According to HSE06 ΔSCF on r²SCAN+rVV10 geometries, a C atom (in a molecule with no bond to the surface; bonded to 2 H, N and C; one of 2 alike) of intact adsorbed trimethyl(pyrrolidino)silane on low-cristobalite SiO2 (101) facet terminated by single silanols at 4.9/nm² (coverage = 0.61/nm2) (remark: not checked against measurements) has a core-level C 1s binding-energy shift (relative to C bonded to 2 H, N and C in gaseous SiMe3(NC4H8)) of 0.21 eV.
At the HSE06 ΔSCF on r²SCAN geometries level, the C–C complex (C_{O}–C_{Al}) in sapphire (alumina) (charge -3, atom: C with 1 C at 1.25 Å and 1 Al at 2.06 Å, part of the defect) (remark: such values missed their lab check) shows a core-level C 1s binding-energy shift (relative to C on Al's site at charge +1) of -9.54 eV.
At the PBEsol ΔSCF on r²SCAN+rVV10 geometries level, a C atom (bonded to 3 H and N; one of 4 alike) of intact adsorbed Hf(NEtMe)4 on Ru(0001) (clean surface) (coverage = 0.63/nm2) (remark: not checked against measurements) shows a core-level C 1s binding-energy shift (relative to C bonded to 3 H and N in gaseous Hf(NEtMe)4, after adding the adsorbate-free surface's work function) of -0.44 eV.
At the HSE06 ΔSCF on r²SCAN+rVV10 geometries level, a C atom (in C5H9O2; bonded to H and 2 C) of reacted acetylacetone (enol) (turned into C5H9O2 (with H from the slab, on Si)) on Si(111), with one H on each top Si atom (coverage 0.87 per nm²) (remark: not checked against measurements; other products may be lower) shows a core-level C 1s binding-energy shift (relative to C bonded to H and 2 C in gaseous Hacac) of -1.61 eV.
According to PBEsol ΔSCF on r²SCAN+rVV10 geometries, a C atom (bonded to 2 C and N) of intact adsorbed aniline on amorphous HfO2 with 6.7 OH groups/nm² (coverage = 0.84/nm2) (remark: not checked against measurements; one small patch, and a learned potential made the glass) has a core-level C 1s binding-energy shift (relative to C bonded to N and 2 C in gaseous aniline) of -0.86 eV.
At the r²SCAN ΔSCF on r²SCAN+rVV10 geometries level, a C atom (in C14H17Ru; bonded to 3 C, and to Ir of the surface) of reacted Ru(EtCp)2 (split into C14H17Ru (on Ir) and H (on Ir)) on Ir(111) (clean surface) (coverage = 0.98/nm2) (remark: not checked against measurements; other products may be lower) shows a core-level C 1s binding-energy shift (relative to C bonded to 3 C and Ru in gaseous Ru(EtCp)2, after adding the adsorbate-free surface's work function) of -0.06 eV, an initial-state part of the C 1s shift (relative to C bonded to 3 C and Ru in gaseous Ru(EtCp)2, after adding the adsorbate-free surface's work function) of 2.36 eV and a final-state (screening) part of the C 1s shift (relative to C bonded to 3 C and Ru in gaseous Ru(EtCp)2, after adding the adsorbate-free surface's work function) of -2.42 eV.